Computed values

HSE06 gives the (100) surface of Sc3InN4 in I4/mmm (4.5 Å film) a calculated energy gap of 2.27 eV.

HSE06 gives BaAg<sub>4</sub>Sb<sub>2</sub> in P4<sub>2</sub>/mnm a calculated energy gap of 0.00 eV.